Calculated properties

Formula  Symmetry  Case  Theory  Remark  Result
Cu4SiP8  I41/a  holes  HSE06 with spin–orbit coupling  -  Seebeck coefficient at 300 K and a carrier concentration of 1e+18 cm⁻³ 615 μV/K; Seebeck coefficient at 300 K and a carrier concentration of 1e+19 cm⁻³ 417 μV/K; Seebeck coefficient at 300 K and a carrier concentration of 1e+20 cm⁻³ 224 μV/K; Seebeck coefficient at 300 K and a carrier concentration of 1e+21 cm⁻³ 66 μV/K
triclinic SrAg2SiSeS3  P1, #1  -  DFT-r2SCAN  signs depend on the cell's orientation  electro-optic coefficient r61 0.44 pm/V; electro-optic coefficient r13 -0.38 pm/V; electro-optic coefficient r12 0.37 pm/V; electro-optic coefficient r51 0.35 pm/V; electro-optic coefficient r41 0.31 pm/V; electro-optic coefficient r52 -0.24 pm/V
LaS2  Pnma  -  DFT-r2SCAN  -  one-dimensional rms displacement of La atoms at 0 K 0.036 Å; one-dimensional rms displacement of S atoms at 0 K 0.052 Å
rhombohedral AgTaO3  R-3c, #167  positive charge carriers (holes)  HSE06 with spin–orbit coupling  -  Seebeck coefficient at 900 K and a carrier concentration of 1e+18 cm⁻³ 898 μV/K; Seebeck coefficient at 900 K and a carrier concentration of 1e+19 cm⁻³ 700 μV/K; Seebeck coefficient at 900 K and a carrier concentration of 1e+20 cm⁻³ 501 μV/K; Seebeck coefficient at 900 K and a carrier concentration of 1e+21 cm⁻³ 304 μV/K
trigonal Ca3Te2S  P-3m1, #164  at 300 kelvin  r2SCAN+rVV10  -  lattice heat conductivity 4.6 W m⁻¹ K⁻¹; phonon thermal conductivity of the isotopically pure crystal 4.7 W m⁻¹ K⁻¹; lattice thermal conductivity κL for 100 nm grains 3.0 W m⁻¹ K⁻¹; lattice contribution to the thermal diffusivity 3.3 mm²/s; volumetric heat capacity at constant volume 1.38 MJ/(m³ K); heat-capacity-weighted mean anharmonic linewidth relative to frequency (%) 1.3
berlinite (AlPO4)  -  -  DFT-r2SCAN  -  NLO coefficient d_powder 0.23 pm/V; max. d_SHG (all polarizations parallel) 0.34 pm/V; Miller's ratio 0.102 pm/V
monoclinic CoB2O4  C2/c, #15  -  r2SCAN+U  -  square root of the a-axis mean-square displacement of O at 298 K 0.064 Å; r.m.s. amplitude of vibration of oxygen parallel to the b axis at 298 K 0.063 Å; O c-axis RMS displacement at 298 K 0.059 Å
PbCrO(BO3)  Pnma  at 600 K  r2SCAN+U  -  frequency at which the normalised accumulated lattice thermal conductivity for 100 nm crystallites reaches 50% 54 cm^-1; frequency at which the normalised accumulated lattice thermal conductivity for 100 nm crystallites reaches 90% 326 cm^-1
monoclinic Ca3Al2N4  C2/c, #15  -  DFT-HSE06  -  electronic part of the relative permittivity (εel) 4.79; refraction index 2.19; n_max − n_min 0.034; normal-incidence reflectance below the band gap 0.139; electronic polarizability 15.9 Å³ per formula unit
triclinic BaSbSe2F  P-1, #2  at 300 kelvin  r2SCAN+rVV10  -  frequency ω at which the normalized cumulative κL reaches 50% 32 cm^-1; frequency ω at which the normalized cumulative κL reaches 90% 188 cm^-1
rhombohedral BaNb2O3(AsO4)2  R-3m, #166  positive charge carriers (holes)  r2SCAN with spin–orbit coupling  -  Seebeck coefficient at 900 K and a carrier concentration of 1e+18 cm⁻³ 844 μV/K; Seebeck coefficient at 900 K and a carrier concentration of 1e+19 cm⁻³ 646 μV/K; Seebeck coefficient at 900 K and a carrier concentration of 1e+20 cm⁻³ 448 μV/K; Seebeck coefficient at 900 K and a carrier concentration of 1e+21 cm⁻³ 250 μV/K
tetragonal MgGa2GeN4  I-42m, #121  -  DFT-r2SCAN  -  one-dimensional rms displacement of Mg atoms at 0 K 0.048 Å; one-dimensional rms displacement of Ga atoms at 0 K 0.035 Å; one-dimensional rms displacement of Ge atoms at 0 K 0.033 Å; one-dimensional rms displacement of N atoms at 0 K 0.049 Å
orthorhombic CuMgAuO4  Imma, #74  -  DFT-r2SCAN  -  ωLO,max 753 cm^-1
monoclinic NbP2O7  P21, #4  -  DFT-r2SCAN  -  average Nb vibrational frequency ωav 239 cm^-1; average P vibrational frequency ωav 641 cm^-1; average O vibrational frequency ωav 518 cm^-1
Rh2TeO6  P42/mnm  -  DFT-r2SCAN  has imaginary modes; may be too low, without LO-TO splitting  frequency of the highest phonon mode 772 cm^-1
monoclinic SnSiS3  P21/c, #14  -  r2SCAN+rVV10  -  average Sn vibrational frequency ωav 83 cm^-1; average Si vibrational frequency ωav 385 cm^-1; average S vibrational frequency ωav 246 cm^-1
rhombohedral Sr6YFe(BO3)6  R-3, #148  at 600 kelvin  r2SCAN+U  -  frequency ω at which the normalized cumulative κL reaches 50% 54 cm^-1; frequency ω at which the normalized cumulative κL reaches 90% 184 cm^-1
titanite-type CaGe2O5  C2/c, #15  positive charge carriers (holes)  r2SCAN with spin–orbit coupling  -  Seebeck coefficient at 300 K and a carrier concentration of 1e+18 cm⁻³ 714 μV/K; Seebeck coefficient at 300 K and a carrier concentration of 1e+19 cm⁻³ 516 μV/K; Seebeck coefficient at 300 K and a carrier concentration of 1e+20 cm⁻³ 319 μV/K; Seebeck coefficient at 300 K and a carrier concentration of 1e+21 cm⁻³ 136 μV/K
orthorhombic SrSbF5  Pbcm, #57  -  DFT-r2SCAN  -  electronic part of the relative permittivity (εel) 2.50; lattice contribution to the static dielectric constant 6.35; refraction index 1.58; n_max − n_min 0.043; normal-incidence reflectance below the band gap 0.051; electronic polarizability 8.62 Å³ per formula unit
rhombohedral Mn2ScInO6  R3, #146  at 600 kelvin  r2SCAN+U  -  frequency at which the normalised accumulated lattice thermal conductivity for 100 nm crystallites reaches 50% 83 cm^-1; frequency at which the normalised accumulated lattice thermal conductivity for 100 nm crystallites reaches 90% 210 cm^-1
monoclinic Sr2Cu2US5  C2/m, #12  at 300 kelvin  DFT-r2SCAN  -  median group velocity of heat-carrying phonons along the direction of highest thermal conductivity 1.7 km/s; median relaxation time τ of the heat carriers in the direction of maximum thermal conductivity 7.9 ps
high-temperature clinoenstatite (MgSiO3)  -  -  DFT-r2SCAN  -  percent change in lattice parameter a per 1% change in volume 0.30; percentage b-axis strain at 1% volumetric strain 0.45; axial strain εc (%) at a volume strain of 1% 0.30
hexagonal PrBr3  P63/m, #176  electron carriers  r2SCAN with spin–orbit coupling  -  Seebeck coefficient at 900 K and a carrier concentration of 1e+18 cm⁻³ -747 μV/K; Seebeck coefficient at 900 K and a carrier concentration of 1e+19 cm⁻³ -549 μV/K; Seebeck coefficient at 900 K and a carrier concentration of 1e+20 cm⁻³ -355 μV/K; Seebeck coefficient at 900 K and a carrier concentration of 1e+21 cm⁻³ -186 μV/K
hexagonal Sc2(TeO3)3  P63/m, #176  -  DFT-r2SCAN  -  averaged Sc self-IFC 257 N/m; averaged Te self-IFC 534 N/m; averaged O self-IFC 224 N/m
cubic SrPdSi  P213, #198  -  DFT-r2SCAN  -  energy below which phonons contribute half of the electrical resistivity at 77 K 11 meV
monoclinic Mg3Hf2TiN6  C2/m, #12  -  DFT-HSE06  -  electronic part of the relative permittivity (εel) 7.37; refraction index 2.71; n_max − n_min 0.437; normal-incidence reflectance below the band gap 0.213; electronic polarizability 21.0 Å³ per formula unit
cubic Tl3NbS4  I-43m, #217  electron carriers  HSE06 with spin–orbit coupling  -  (S²σ/τ)_max at T = 300 K subject to abs(S) ≥ 100 μV/K 3.8 ×10¹⁰ W/(m K² s)
monoclinic Zn2Al2S5  P21, #4  -  DFT-r2SCAN  -  frequency of the highest phonon mode 511 cm^-1; maximum longitudinal phonon frequency at the Gamma point 511 cm^-1; average phonon frequency 254 cm^-1; Debye temperature from the first moment of the phonon density of states 488 K; maximum phonon gap width Δω_max 45 cm^-1; ZPE 47.3 meV atom⁻¹
PdB2S4O16  P-1  -  r2SCAN and r2SCAN+rVV10  -  ωLO,max 1418 cm^-1
CTAS (Ca3Al3TaSi2O14)  -  electron carriers  HSE06 with spin–orbit coupling  -  Seebeck coefficient at 300 K and a carrier concentration of 1e+18 cm⁻³ -738 μV/K; Seebeck coefficient at 300 K and a carrier concentration of 1e+19 cm⁻³ -540 μV/K; Seebeck coefficient at 300 K and a carrier concentration of 1e+20 cm⁻³ -344 μV/K; Seebeck coefficient at 300 K and a carrier concentration of 1e+21 cm⁻³ -155 μV/K
monoclinic BiGaTe  Pm, #6  -  r2SCAN and r2SCAN+rVV10  -  εs 11.8
triclinic FeAl2SnO6  P1, #1  -  r2SCAN+U and HSE06  -  electronic part of the relative permittivity (εel) 3.69; lattice contribution to the static dielectric constant 8.29; refraction index 1.92; n_max − n_min 0.059; normal-incidence reflectance below the band gap 0.099; electronic polarizability 11.2 Å³ per formula unit